{"formula": "amorphous HfO2 with 6.7 OH per nm²", "case": "reaction O-H* + Hf(MeCp)2Me2 → O-Hf(MeCp)Me2* + MeCpH (Hf(MeCp)2Me2 = dimethylbis(methylcyclopentadienyl)hafnium) at a full inhibitor layer of aniline (bound by aniline + OH* → C6H6N* + H2O; 4.2 per nm²), 1.19 nm² cell", "xc": "r²SCAN+rVV10", "remark": "not checked against measurements; from a constrained structure, not a true saddle; one patch of a glass that a learned potential made", "transition-state level, with the zero of energy at the separated reactants [eV]": 5.88, "change in transition-state energy due to the inhibitor (inhibited − uninhibited, most favorable site on each) [eV]": 5.93}
{"formula": "amorphous InGaZnO4", "case": "O atom (bonded to 3 In and 1 Zn; to 2 In and 1 Zn without the defect; 2.65 Å from the defect) at an O vacancy holding two H (charge 0; as two H on metals; the missing O was bonded to 2 In and 1 Zn; nearest metals In at 2.0 Å, In at 2.4 Å, Zn at 3.2 Å, Ga at 3.3 Å and Ga at 3.6 Å)", "xc": "r2SCAN", "remark": "not checked against measurements; a learned potential made the glass; with the core hole its sign may differ", "initial-state contribution to the O 1s binding energy shift from the average over O atoms in the defect-free film [eV]": -0.31, "initial-state O 1s core-level binding energy shift relative to the same atom in the defect-free structure [eV]": -0.06}
{"formula": "bare monoclinic ZrO2(-111)", "case": "etch step *Zr + *OH + HCl(g) → *Zr-Cl + H2O(g) (HCl turning OH into H2O; once the site has reacted with 1 HCl), 1.33 nm² cell", "xc": "RPBE//r²SCAN+rVV10", "remark": "not checked against measurements", "adsorption energy E_ads prior to reaction, with negative values for exothermic adsorption [eV]": 0.04, "reaction energy to the adsorbed products, referenced to the separated reactants, excluding desorption [eV]": -0.29}
{"formula": "Hf site occupied by Al in a stack of amorphous HfO2 between two TiN(001) contacts with an extra 5.2 O per nm²", "case": "in the a-HfO2 dielectric, 9.4 Å from the terminating plane of the electrode at interface 2, first shell of 7 O, density per area 8.6×10¹³ cm⁻²", "xc": "LAK", "remark": "one site in one model", "q at E_F of the electrode [e]": -1, "number of electrons transferred from the defect to the electrode (Bader)": -0.35, "Bader charge of the Al atom [e]": 2.59}
{"formula": "free-standing Hf0.5Zr0.5O2 slab (parent phase: monoclinic P21/c, orientation: (111), cation layers: 5)", "case": "alternating Hf and Zr planes, 1 NH3 adsorbed per 49 Å² cell on each surface", "xc": "r²SCAN+rVV10", "remark": "not checked against measurements", "d_1,2 (cation layers numbered from the surface, mean of both surfaces) [Å]": 2.824, "d_2,3 (cation layers numbered from the surface, mean of both surfaces) [Å]": 2.832}
{"formula": "the reaction 3/2 [RhCl(PF3)2]2(g) + 11/2 SiH4(g) → Rh3Si4(s) + 6 PF3(g) + 3/2 SiCl2(g) + 11 H2(g)", "xc": "rev-vdW-DF2", "remark": "this method missed its lab check, putting depositions too far uphill", "ΔE_el for the reaction [eV]": -2.79, "thermodynamic driving force as ΔG of reaction at 200 °C, each gas at 1 bar [eV]": -10.88, "thermodynamic driving force as ΔG of reaction at 300 °C, each gas at 1 bar [eV]": -12.39, "thermodynamic driving force as ΔG of reaction at 400 °C, each gas at 1 bar [eV]": -13.90}
{"formula": "diamond (C)", "case": "substitutional Cd dopant, q = -2, without phonon-carrier scattering", "xc": "HSE06 (partly with r²SCAN force constants) + T-matrix and Boltzmann transport", "remark": "the same calculation in r2SCAN missed its lab check on dopants that give free carriers; rough, as it's largely extrapolated to long waves; from a small supercell, whose images affect the defect strongly", "lattice thermal conductivity at 300 K for a defect concentration of 1 × 10²¹ cm⁻³ [W m-1 K-1]": 124}
{"formula": "reaction W((CH3)3CN)2(N(CH3)2)2* + O* → W(CH3C(CH2)(CH3)N)((CH3)3CN)(N(CH3)2)2* + OH* on W(110)", "xc": "r²SCAN+rVV10//rev-vdW-DF2", "remark": "this method puts whole depositions too far uphill", "energy of reaction with all species adsorbed separately [eV]": 0.60}
{"formula": "gaseous ZnEt(NH2)⁺", "case": "doublet, cation of: amido(ethyl)zinc", "xc": "ωB97X-D3(BJ)", "E_ZPE [eV]": 2.422}
{"formula": "amorphous Al2O3 bearing 7.2 fluorine atoms per square nanometer", "case": "surface Al atom (bonded to F and 4 O, and to F of the adsorbate; 1.7 Å below the adsorbate-free surface's top heavy atom) beside intact adsorbed HF, surface coverage 0.90 nm⁻²", "xc": "PBEsol ΔSCF on r²SCAN+rVV10 geometries", "remark": "its lab check passed, but had no case like this; one small patch, and a learned potential made the glass; the surface is metastable, as it has a lower form; its calibration, in a metal, may not carry over; at best metastable, as a reacted form is lower; a bond of the surface opens", "Al 2p3/2 binding energy (referenced to the vacuum level of the adsorbate-free surface, calibrated to one measured line) [eV]": 81.79}
{"formula": "ZrF4(-111) in the β phase", "case": "reaction Zr(NH3)* + 4 F* → Zr vacancy + ZrF4(NH3)(g) at a top Zr atom (originally bonded to 6 F), 1.80 nm² slab cell", "xc": "ωB97M-V//r²SCAN+rVV10", "remark": "not checked against measurements; a state may be metastable", "energy to desorb the etch product [eV]": 2.91}
{"formula": "adsorbed HI on Mo(321)", "xc": "detailed balance with unit sticking on r²SCAN+rVV10//rev-vdW-DF2", "remark": "the same calculation in rev-vdW-DF2 missed its lab check on binding energies", "log10(k_des/s⁻¹) at 200 °C": 4.1, "log10(k_des/s⁻¹) at 300 °C": 5.9, "log10(k_des/s⁻¹) at 400 °C": 7.2}
{"formula": "amorphous Si36N22C28H54 (SiCN:H, [H] = 39 at.%)", "case": "reaction Si-H + HCl → Si-Cl + H2 of one molecule with one Si-H bond, at one 1.5 Å bond picked for a low transition state, with the attacked Si bonded to 1 H, 2 N and 1 C, and the leaving H to 1 Si, in the product", "xc": "r²SCAN+rVV10", "remark": "the glass is a bond-switching model", "distance between the attacked Si and the Cl of the molecule [Å]": 2.13}
{"formula": "gas-phase ion-pair process e⁻ + TaCl(NH2) → TaCl⁺ + NH2⁻ + e⁻", "xc": "B2GP-PLYP-D3(BJ)//ωB97X-D3(BJ)", "remark": "not checked against measurements; a ground state's spin is unsure", "thermodynamic threshold energy at 0 K [eV]": 11.45}
{"formula": "NbOI2-type monolayer NbOI2", "case": "+2% in-plane biaxial strain, relaxed starting from a polar phase", "xc": "LDA", "remark": "not checked against measurements", "valence band maximum with respect to the top-surface vacuum level [eV]": -5.392, "conduction band edge E_c relative to the vacuum level on the upper side [eV]": -4.691}
{"formula": "Si(100)-(2×1):H,NH2 with one of each on every dimer and all NH2 along the same edge of the row", "case": "C atom (in C9H24HfN3; bonded to 3 H and C; one of 3 alike) of the adsorbed product of the step N-H* + Hf(NEtMe)4 → N-Hf(NEtMe)3* + HNEtMe, surface coverage 0.85 nm⁻²", "xc": "r²SCAN+rVV10", "remark": "the product may have lower forms", "length of the C–H bond [Å]": 1.09, "d_C-C [Å]": 1.53, "z coordinate relative to the highest non-hydrogen atom of the slab without adsorbate [Å]": 3.0}